Heusler MgNi2Sb was studied in DFT (r2SCAN), where its E_f equals -0.2 eV/atom.
Within DFT (r2SCAN), Rb2K4O3 [Immm] is found to have a calculated E_gap of 2.0 eV.